Calculated properties

Crystal & Functional & Remark & Formation energy taking HBr(g), SiH$_4$(g) and H$_2$(g) as reference states [eV] \\
\hline
SiBr$_3$ on the (111) surface of molybdenum & RPBE//rev-vdW-DF2 & the same calculation in rev-vdW-DF2 missed its lab check & -4.02 \\